First-principles data

[LAK with a full core hole on r2SCAN geometries] amorphous oxide of In and Ga in the atomic ratio 1:1, O atom (neighbours Ga at 1.87 Å (which has 4 O), Ga at 1.89 Å (5 O), In at 2.02 Å (5 O)), quenched structure 3, no defects, broadening of 1 eV, energy axis shifted so the ZnO peak matches experiment (remark: such values missed their lab check; a learned potential made the glass): energy of the 5th of 5 peaks in the oxygen K-edge X-ray absorption spectrum = 547.1 eV
[HSE06 on r2SCAN geometries] amorphous indium gallium zinc oxide with an atomic ratio of In:Ga:Zn = 1:3:2, Zn atom (bonded to 4 O; 2.74 Å from the defect) at interstitial H (charge -1; as a hydroxyl; nearest metals Ga at 2.4 Å, Zn at 2.5 Å, Zn at 2.5 Å, Zn at 2.7 Å and Ga at 2.7 Å) (remark: such values missed their lab check; a learned potential made the glass; metals trap two of the electrons, and in HSE06 such forms are almost never as stable as charge +1; includes a lasting rearrangement of the glass; the sign means little, as η is near 1): nuclear quadrupole coupling constant C_Q of ⁶⁷Zn = 8.6 MHz
[LAK on r2SCAN geometries] amorphous indium gallium zinc oxide with an atomic ratio of In:Ga:Zn = 1:4:1, O atom (neighbours Ga at 1.87 Å (which has 4 O), Zn at 1.92 Å (3 O), Ga at 2.08 Å (5 O), Zn at 2.36 Å (4 O); 3.15 Å from the defect) at an O vacancy holding one H (charge 0; as H on metal; the missing O was bonded to 2 Ga and 1 Zn; nearest metals Ga at 1.7 Å, Ga at 2.0 Å, Zn at 2.2 Å, Ga at 3.3 Å and Ga at 3.3 Å) (remark: a learned potential made the glass; it may ionize in a larger cell; this form is never the stable one in HSE06): atomic s spin population ρs in the PAW sphere = 0.008 electrons, p-orbital spin population in the atom's PAW sphere = 0.046 electrons
[PBEsol at r2SCAN's lattice] diamond cubic silicon in Fd-3m, substitutional gallium impurity complexed with interstitial carbon, charge -1, Cs symmetry, local vibrational mode: the 2nd highest of 3: harmonic vibrational frequency (64-site supercell, single k-point) = 740 cm^-1
[ωB97M(2)//PBE0-D3(BJ)] gas-phase reaction BaMe2 → BaMe + Me (remark: not checked against measurements): enthalpy of bond dissociation at 298 K = 190.2 kJ/mol
[DFT-HSE06] zinc-blende Si0.5Ge0.5 in F-43m, interstitial hydrogen, atomically ordered alloy, net magnetization 0 μB/cell (q = +1), 1 μB/cell (q = 0), metastable structure at q = 0 (remark: one charge is never the lowest (negative U)): mass-weighted displacement ΔQ between charge states +1 and 0 = 1.14 amu^½ Å, ΔR_max between charge states +1 and 0 = 0.09 angstrom
[r2SCAN+rVV10//rev-vdW-DF2] sublimation 1/4 Zn4(dmae)4(Et)4(s) → ZnC6H15NO(g), molecular crystal, P21/c, Z = 4 (primitive cell), ordered model of the disordered structure (remark: the same calculation in rev-vdW-DF2 missed its lab check on differences between like compounds): electronic sublimation energy (no vibrational corrections) = 148.4 kJ/mol, ΔH_sub(298 K) estimated as ΔE_static − 2RT = 143.4 kJ/mol
[LAK] Ru2CaP2 in I4/mmm, structure optimized with r2SCAN: mean Fermi velocity vF = 6.83 ×10⁵ m/s
[PBE0-D3(BJ)/SMD//B3LYP-D4 with no outer waters and a literature proton hydration energy] [Co(NH3)2(H2O)4]²⁺(aq) ⇌ [Co(NH3)2(OH)(H2O)3]⁺(aq) + H⁺(aq) (remark: the same calculation in ωB97M-V/SMD missed its lab check; the method's mean absolute error on like measurements is 4.1 log units): ionisation constant pKa at 25 °C = 12.3
[r2SCAN-D4//ωB97X-D3(BJ)] gas-phase dissociative ionization e⁻ + Rh(acac)(C4H6) → Rh(acac)⁺ + 1,3-C4H6 + 2 e⁻, acac: acetylacetonato, ligand: butadiene (remark: not checked against measurements): thermochemical threshold at 0 K = 10.11 eV
[HSE06 (partly with r2SCAN force constants) + T-matrix and Boltzmann transport] wurtzite gallium nitride in P6_3mc, potassium replacing gallium, q = -2, defect density 1×10²⁰ cm⁻³, without phonon-carrier scattering (remark: the same calculation in r2SCAN missed its lab check on dopants that give free carriers; the defect's scattering is probably a little low): phonon thermal conductivity normal to the c-axis at room temperature = 100 W/m-K, lattice thermal conductivity along the c axis at room temperature = 94.5 W/m-K
[DFT-r2SCAN] zircon-type hafnium silicate, bismuth replacing hafnium: unpaired electron number in the q = +1 state = 0.0, unpaired electron number in the q = 0 state = 1, unpaired electron number in the q = -1 state = 0.0
[DFT-PBEsol] 2-atom Ru nanocluster on the hydroxylated α-Al2O3(0001) surface carrying 15.3 bridging OH per nm², not reacted with the substrate (remark: the same calculation in r2SCAN+rVV10 missed its lab check): energy of the heaped or upright form less the flat-lying form = -0.33 eV
[CCSD(T)//ωB97X-D3(BJ)] gas-phase dissociative ionization e⁻ + In(OEt) → In + OEt⁺ (rearranged) + 2 e⁻ (remark: not checked against measurements): thermochemical threshold at 0 K = 9.78 eV
[r2SCAN on r2SCAN+rVV10 geometries] clean Mo(110), surface Mo atom (bonded to 10 Mo, and to C of the adsorbate; level with the adsorbate-free surface's top heavy atom; one of 3 alike) beside reacted AlMe2(OiPr) (split into C4H10AlO (on Mo) and CH3 (on Mo)), adsorbate coverage of 0.89 per nm² (remark: other products may be lower): ground-state Bader charge of Mo = 0.13 e, Bader charge of Mo with the core hole (hole charge included) = -0.31 e, difference between the highest and lowest initial-state Mo 3d5/2 shifts of like atoms = 0.07 eV
[DFT-HSE06] an adatom of Ti on free-standing monolayer SnS (puckered) (remark: the same atoms are lower as another defect; an unsure charge correction; such values missed their lab check): transition level ε(+2/+1) measured from the VBM = 1.08 eV, transition level ε(+2/+1) measured down from the CBM = 1.15 eV, (+2/+1) transition level referenced to vacuum = -4.13 eV